Calculated properties

zinc-blende SiC, manganese at an interstitial site (Mnᵢ), charge state +1, free-carrier scattering neglected, defect concentration 1 × 10²⁰ cm⁻³ by PBEsol (partly with r2SCAN force constants) + T-matrix and Boltzmann transport (remark: the same calculation in r2SCAN missed its lab check on dopants that give free carriers; the defect's scattering is probably a little low) -> average phonon-defect scattering rate at 2 THz due to force-constant changes only 0.047 ns⁻¹, average phonon-defect scattering rate at 3 THz due to force-constant changes only 0.28 ns⁻¹, average phonon-defect scattering rate at 4 THz due to force-constant changes only 1.1 ns⁻¹, average phonon-defect scattering rate at 6 THz due to force-constant changes only 9.7 ns⁻¹, average phonon-defect scattering rate at 8 THz due to force-constant changes only 96 ns⁻¹, average phonon-defect scattering rate at 12 THz due to force-constant changes only 120 ns⁻¹
ZnInGaO4 [R3m], Ti on Zn's site, ordered model, charge +2, no free-carrier scattering, 1e20 defects/cm³ by r2SCAN + T-matrix and Boltzmann transport (remark: this method missed its lab check on dopants that give free carriers; the defect's scattering is probably a little low; the real, disordered material conducts heat much less well) -> average phonon-defect scattering rate at 0.5 THz due to force-constant changes only 0.011 ns⁻¹, average phonon-defect scattering rate at 1.5 THz due to force-constant changes only 2.2 ns⁻¹